Simulation summary

harmonic transition-state theory on r2SCAN+rVV10//rev-vdW-DF2 predicts that Al(CH<sub>3</sub>)<sub>3</sub>_ads + MoF<sub>5</sub>_ads → Al(CH<sub>3</sub>)<sub>3</sub>F_ads + MoF<sub>4</sub>_ads over Mo(110) (remark: the same calculation in rev-vdW-DF2 missed its lab check on barriers; only an estimate, as no saddle converged; further bonds break past the saddle) has a log10 of the forward rate constant in s⁻¹ (200 °C, per site at unit coverages) of 4.3, a log10 of the forward rate constant in s⁻¹ (300 °C, per site at unit coverages) of 6.1, a log10 of the forward rate constant in s⁻¹ (400 °C, per site at unit coverages) of 7.3 and a log10 of the backward rate constant in s⁻¹ (300 °C, per site at unit coverages) of 2.4. harmonic transition-state theory on optB88-vdW//rev-vdW-DF2 predicts that the dissociation of adsorbed HfI<sub>3</sub> into adsorbed HfI<sub>2</sub> and I on the Hf/N-terminated HfN(100) surface (remark: the same calculation in rev-vdW-DF2 missed its lab check on barriers) has a log10 of the forward rate constant in s⁻¹ (200 °C) of 10.8, a log10 of the forward rate constant in s⁻¹ (300 °C) of 11.1, a log10 of the forward rate constant in s⁻¹ (400 °C) of 11.3 and a log10 of the backward rate constant in s⁻¹ (300 °C, per site at unit coverages) of 9.7. harmonic transition-state theory on RPBE//rev-vdW-DF2 predicts that the reaction Ir(MeCp)* + H* → Ir* + MeCpH* on Ir(100) (MeCpH: 1-methylcyclopentadiene) (remark: only an estimate, as no saddle converged) has a log10 of the forward rate constant in s⁻¹ (200 °C, per site at unit coverages) of -15.6, a log10 of the forward rate constant in s⁻¹ (300 °C, per site at unit coverages) of -10.8, a log10 of the forward rate constant in s⁻¹ (400 °C, per site at unit coverages) of -7.4 and a log10 of the backward rate constant in s⁻¹ (300 °C, per site at unit coverages) of 2.1. harmonic transition-state theory on optB88-vdW//rev-vdW-DF2 gives the reaction MoHCp2* → MoCp2* + H* on Si-terminated Mo5Si3(110) (remark: the same calculation in rev-vdW-DF2 missed its lab check on barriers) a log10 of the forward rate constant in s⁻¹ (200 °C) of 7.6, a log10 of the forward rate constant in s⁻¹ (300 °C) of 8.6, a log10 of the forward rate constant in s⁻¹ (400 °C) of 9.3 and a log10 of the backward rate constant in s⁻¹ (300 °C, per site at unit coverages) of 3.2. harmonic transition-state theory on r2SCAN+rVV10//rev-vdW-DF2 predicts that Ru(CH<sub>2</sub>CHCHCH<sub>2</sub>)(CO)<sub>3</sub>* dissociation into Ru(CO)<sub>3</sub>* and CH<sub>2</sub>CHCHCH<sub>2</sub>* on H-precovered Ru(0001) (10.1 H/nm²) (1.59 nm² surface supercell) (remark: the same calculation in rev-vdW-DF2 missed its lab check on clean surfaces' barriers; a ligand is bound by another atom than usual; the barrier may be too high, as the path starts above the reactants' lowest state; the search may have missed a lower arrangement of the layer; no saddle was found on the path; may be too fast, as any rise to the separated fragments isn't counted) has a log10 of the forward rate constant in s⁻¹ (200 °C) of 3.8, a log10 of the forward rate constant in s⁻¹ (300 °C) of 5.7 and a log10 of the forward rate constant in s⁻¹ (400 °C) of 7.1. harmonic transition-state theory on RPBE//rev-vdW-DF2 gives the reaction AlH3(N(CH3)3)* → AlH3* + N(CH3)3* on Al-terminated Al3Ta(110) precovered with 15.1 F per nm² (1.4 nm² surface supercell) (remark: the surface itself rearranges; the layer rearranges into a lower form than its reference; an adsorbed state may be short-lived; the layer has a lower arrangement that the search missed; counts from the reactant's rearranged layer; the top may be too high, as its layer is in a higher form than the reactant's; the search may have missed a lower arrangement of the layer; may include a further rebuilding of the surface; only an estimate, as no saddle converged; may be too fast, as any rise to the separated fragments isn't counted) a log10 of the forward rate constant in s⁻¹ (200 °C) of 11.6, a log10 of the forward rate constant in s⁻¹ (300 °C) of 12.1 and a log10 of the forward rate constant in s⁻¹ (400 °C) of 12.4. harmonic transition-state theory on r2SCAN+rVV10//rev-vdW-DF2 gives SiCl<sub>2</sub>CH<sub>2</sub>CHCH<sub>2</sub>* → CH<sub>2</sub>CHCH<sub>2</sub>* + SiCl<sub>2</sub>* on the Ni/Si-terminated NiSi(010) surface (b < a < c) (remark: the same calculation in rev-vdW-DF2 missed its lab check on barriers; the saddle has no imaginary mode on a rigid slab) a log10 of the forward rate constant in s⁻¹ (200 °C) of -0.4, a log10 of the forward rate constant in s⁻¹ (300 °C) of 1.9, a log10 of the forward rate constant in s⁻¹ (400 °C) of 3.5 and a log10 of the backward rate constant in s⁻¹ (300 °C, per site at unit coverages) of 1.8. harmonic transition-state theory on optB88-vdW//rev-vdW-DF2 predicts that the reaction H2O2* + Cl* → OOH* + HCl* on Rh(111) precovered with 6.0 Cl per nm² (1.01 nm² cell) (remark: the same calculation in rev-vdW-DF2 missed its lab check on clean surfaces' barriers; an adsorbed state may be short-lived; only an estimate, as no saddle converged) has a log10 of the forward rate constant in s⁻¹ (200 °C, per site at unit coverages) of 3.4, a log10 of the forward rate constant in s⁻¹ (300 °C, per site at unit coverages) of 4.8, a log10 of the forward rate constant in s⁻¹ (400 °C, per site at unit coverages) of 5.8 and a log10 of the backward rate constant in s⁻¹ (300 °C, per site at unit coverages) of 12.6. harmonic transition-state theory on rev-vdW-DF2 predicts that SiH<sub>2</sub>CH<sub>3</sub>* → SiHCH<sub>3</sub>* + H* on the Mo/Si-terminated (110) surface of tetragonal MoSi<sub>2</sub> (remark: this method missed its lab check on barriers) has a log10 of the forward rate constant in s⁻¹ (200 °C) of 11.0, a log10 of the forward rate constant in s⁻¹ (300 °C) of 11.4, a log10 of the forward rate constant in s⁻¹ (400 °C) of 11.6 and a log10 of the backward rate constant in s⁻¹ (300 °C, per site at unit coverages) of 7.7. harmonic transition-state theory on rev-vdW-DF2 predicts that the dissociation step *cyclo[CH<sub>2</sub>CH<sub>2</sub>CHCHCH] → *CpH + *H on the (110) surface of RuAl (Al/Ru-terminated) (remark: this method missed its lab check on barriers) has a log10 of the forward rate constant in s⁻¹ (200 °C) of 12.4, a log10 of the forward rate constant in s⁻¹ (300 °C) of 12.5, a log10 of the forward rate constant in s⁻¹ (400 °C) of 12.5 and a log10 of the backward rate constant in s⁻¹ (300 °C, per site at unit coverages) of 7.4. harmonic transition-state theory on r2SCAN+rVV10//rev-vdW-DF2 gives CH<sub>3</sub>CHCH<sub>2</sub>* dissociating to CH<sub>3</sub>CCH<sub>2</sub>* + H* on Al/Cu-terminated θ-CuAl<sub>2</sub>(101) (remark: the same calculation in rev-vdW-DF2 missed its lab check on barriers) a log10 of the forward rate constant in s⁻¹ (200 °C) of 3.9, a log10 of the forward rate constant in s⁻¹ (300 °C) of 5.5, a log10 of the forward rate constant in s⁻¹ (400 °C) of 6.7, a log10 of the backward rate constant in s⁻¹ (300 °C, per site at unit coverages) of 1.2 and a log10 of the reaction probability per collision from the gas (300 °C) of -7.7. harmonic transition-state theory on rev-vdW-DF2 gives the reaction SiHI* → SiI* + H* on Si/Ti-terminated Ti5Si3(0001) (remark: this method missed its lab check on barriers; the program warned about an electronic state) a log10 of the forward rate constant in s⁻¹ (200 °C) of 4.3, a log10 of the forward rate constant in s⁻¹ (300 °C) of 5.9, a log10 of the forward rate constant in s⁻¹ (400 °C) of 7.0 and a log10 of the backward rate constant in s⁻¹ (300 °C, per site at unit coverages) of 0.6. harmonic transition-state theory on r2SCAN+rVV10//rev-vdW-DF2 predicts that SiH<sub>3</sub>Cl* → SiH<sub>3</sub>* + Cl* on I-precovered, Si-terminated TaSi<sub>2</sub>(10-12) (6.5 I/nm²) (1.53 nm² surface supercell) (remark: the same calculation in rev-vdW-DF2 missed its lab check on clean surfaces' barriers; the surface itself rearranges; an adsorbed state may be short-lived; the barrier may be far too high, as the path may not begin at the reactant's lowest pose; the search may have missed a lower arrangement of the layer) has a log10 of the forward rate constant in s⁻¹ (200 °C) of -8.8, a log10 of the forward rate constant in s⁻¹ (300 °C) of -5.4 and a log10 of the forward rate constant in s⁻¹ (400 °C) of -3.1. harmonic transition-state theory on rev-vdW-DF2 predicts that the reaction Al(CH3CH(CH2)CH3)(Me-amd)* → Al(Me-amd)* + CH3CH(CH2)CH3* on Al-terminated NiAl(100) (Me-amd: N,N'-dimethylacetamidinate) (remark: this method missed its lab check on barriers) has a log10 of the forward rate constant in s⁻¹ (200 °C) of -3.8, a log10 of the forward rate constant in s⁻¹ (300 °C) of -0.8, a log10 of the forward rate constant in s⁻¹ (400 °C) of 1.3 and a log10 of the backward rate constant in s⁻¹ (300 °C, per site at unit coverages) of -1.7. harmonic transition-state theory on r2SCAN+rVV10//rev-vdW-DF2 predicts that SiH<sub>3</sub>CH<sub>3</sub>* splitting into CH<sub>3</sub>* and SiH<sub>3</sub>* on the (111) facet of C54-TiSi<sub>2</sub>, Si-terminated, with 3.7 N(CH<sub>3</sub>)<sub>2</sub> per nm² preadsorbed (1.36 nm² surface supercell) (remark: the same calculation in rev-vdW-DF2 missed its lab check on clean surfaces' barriers; the layer rearranges into a higher form than its reference, and a lower one may exist) has a log10 of the forward rate constant in s⁻¹ (200 °C) of -9.3, a log10 of the forward rate constant in s⁻¹ (300 °C) of -5.9, a log10 of the forward rate constant in s⁻¹ (400 °C) of -3.4, a log10 of the backward rate constant in s⁻¹ (300 °C, per site at unit coverages) of -0.6 and a log10 of the reaction probability per collision from the gas (300 °C, if the layer doesn't block it) of -18.5. harmonic transition-state theory on rev-vdW-DF2 gives CH<sub>2</sub>CHCHC(ads) → CHCHCHC(ads) + H(ads) on Al-terminated Ni<sub>2</sub>Al<sub>3</sub>(10-11) (remark: this method missed its lab check on barriers) a log10 of the forward rate constant in s⁻¹ (200 °C) of 4.7, a log10 of the forward rate constant in s⁻¹ (300 °C) of 6.1, a log10 of the forward rate constant in s⁻¹ (400 °C) of 7.1 and a log10 of the backward rate constant in s⁻¹ (300 °C, per site at unit coverages) of 5.5. harmonic transition-state theory on RPBE//rev-vdW-DF2 predicts that the reaction ZrHCp2Cl* → ZrCp2Cl* + H* on Al-terminated D023-ZrAl3(110) (remark: an earlier saddle may be higher) has a log10 of the forward rate constant in s⁻¹ (200 °C) of 2.0, a log10 of the forward rate constant in s⁻¹ (300 °C) of 3.8, a log10 of the forward rate constant in s⁻¹ (400 °C) of 5.1 and a log10 of the backward rate constant in s⁻¹ (300 °C, per site at unit coverages) of 5.1.